First-principles data

DFT (r2SCAN) predicts that Th6TcIn2 (P-62m, no. 189) has a unscreened plasma energy of free electrons of 3.36 eV, a least unscreened plasma energy over polarisations of 2.56 eV, a lowest plasmon of 13.21 eV, a plasmonic quality −ε1/ε2 at 633 nm of 0.53, a sunlight absorbed by an opaque piece of 30 % and a daylight through a 10 nm film of 17 %.